Within r2SCAN meta-GGA, PbMoTi<sub>2</sub> in P4/mmm, No. 123 is found to have an exothermicity of the H<sub>2</sub> uptake reaction of 1.43 eV per molecule and a H<sub>2</sub> uptake by weight in the first reaction step of 0.44 %.
GaCuZr<sub>4</sub> in I422, No. 97 was studied in r2SCAN meta-GGA (remark: the crystal is unstable), where its exothermicity of the H<sub>2</sub> uptake reaction equals 1.92 eV per molecule.
AlMoTi<sub>2</sub> in P4/mmm, No. 123 was studied in r2SCAN meta-GGA, where its exothermicity of the H<sub>2</sub> uptake reaction equals 1.36 eV per molecule and its H<sub>2</sub> uptake by weight in the first reaction step equals 0.35 %.
SnZnZr<sub>6</sub> in Pm-3, No. 200 was studied in r2SCAN meta-GGA (remark: the crystal is unstable), where its exothermicity of the H<sub>2</sub> uptake reaction equals 2.14 eV per molecule.
Within r2SCAN meta-GGA, Sc5As4Te in P63/mmc (remark: the crystal is unstable) is found to have an exothermicity of the H<sub>2</sub> uptake reaction of 0.33 eV per molecule.